Calculated properties

Calculations on ZrTe4 in P4/mcc with r²SCAN yield an E_form of -0.66 eV per atom.

With r2SCAN+SOC, we obtain for Al2S2Se in Cc an E_form of -1.18 eV per atom.

Calculations on Pd3Cu2Ag in P-3m1 with SevenNet-0 (machine-learned potential) yield an E_form of -0.06 eV per atom.

With LDA, we obtain for Sn5C3Si2 in Cm an E_form of 0.68 eV per atom.

Calculations on Sc6Co3NiZn2 in I4mm with PET-OMat-S (machine-learned potential) yield an E_form of -0.39 eV per atom.

With PBEsol, we obtain for Rh5Ni in P4/mmm an E_form of 0.02 eV per atom.

With HSE06, we obtain for ZrAuCuSn in F-43m an E_form of -0.23 eV per atom.

With r²SCAN, we obtain for ZnPdP in F-43m an E_form of -0.25 eV per atom.

With r2SCAN+rVV10, we obtain for SnZnS2 in R3m an E_form of -0.60 eV per atom.

With PBEsol, we obtain for SrCaNi2C2 in Fmmm an E_form of 0.08 eV per atom.

With RPA@r2SCAN, we obtain for Hf2WIn in P4/mmm (remark: doubtful: it includes the strain energy of another functional's geometry) an E_form of -0.12 eV per atom.

With rev-vdW-DF2, we obtain for ScRhZnAu in Pmmm (remark: doubtful: it includes the strain energy of another functional's geometry) an E_form of -0.65 eV per atom.